Computed values

| formula | space group | method | real relative permittivity (n² − k²) at 633 nm | imaginary dielectric function ε2(633 nm) |
|---|---|---|---|---|
| Hf3Pt2CuZn3 | P-62m | DFT-r2SCAN | -1.2 | 27 |
| tetragonal Li2HfAl9 | P4/mmm, tetragonal | DFT-r2SCAN | -11 | 37 |
| orthorhombic Ba3Mg4Ag4 | Immm, orthorhombic | DFT-r2SCAN | -9.8 | 11 |
| monoclinic Sc6SbSe2S3 | C2/m, monoclinic | DFT-r2SCAN | -1.8 | 8.1 |
| LaYPd4 | Cmcm | DFT-r2SCAN | 5.4 | 16 |
| tetragonal LaCr4N4 | I4/m, tetragonal | DFT-r2SCAN | 4.2 | 17 |
| Pd5Zn2In | Pbam | DFT-r2SCAN | -13 | 19 |
| orthorhombic Ta2NiTe5 | Cmcm, orthorhombic | r²SCAN+rVV10 | 8.0 | 12 |
| tetragonal PtCu4Au4 | I4/mmm, tetragonal | DFT-r2SCAN | -11 | 14 |
| B82-Zr2Al | - | DFT-r2SCAN | 7.4 | 22 |
| monoclinic Y2Ir2Ga3 | C2/m, monoclinic | DFT-r2SCAN | 0.47 | 14 |
| orthorhombic Y2Pt8P | Amm2, orthorhombic | DFT-r2SCAN | -6.3 | 24 |
| rhombohedral Rb2Pt2Cd | R-3m, rhombohedral | r²SCAN+rVV10 | -3.5 | 4.7 |
| orthorhombic La2RhIr | Amm2, orthorhombic | DFT-r2SCAN | 2.2 | 29 |
| tetragonal CaLa2YRu | P4/mmm, tetragonal | DFT-r2SCAN | -3.3 | 14 |
| hexagonal Zr5Au3B | P63/mcm, hexagonal | DFT-r2SCAN | -8.0 | 27 |
| NaCaPt2P2 | Pmc21 | DFT-r2SCAN | 10 | 21 |
| orthorhombic Y5RhPd2 | Pbam, orthorhombic | DFT-r2SCAN | -5.6 | 15 |
| tetragonal V2MnCo9 | P4/mmm, tetragonal | DFT-r2SCAN | -2.8 | 31 |
| cubic Nb6RhPd | Pm-3, cubic | DFT-r2SCAN | -7.0 | 36 |
| tetragonal Nb5Mo4Zn | P4/mmm, tetragonal | DFT-r2SCAN | -4.7 | 29 |
| orthorhombic Y2RhAu | Amm2, orthorhombic | DFT-r2SCAN | -1.6 | 17 |
| rhombohedral Ba2RhPtGa6 | R-3m, rhombohedral | DFT-r2SCAN | 2.4 | 20 |
| Mg2Rh3Ga2 | C2/m | DFT-r2SCAN | -2.4 | 17 |